Within PET-OMat-S (machine-learned potential), Ga3 P2 Sb1 (I-4m2, #119) is found to have a volume of 23.7 Å³ per atom.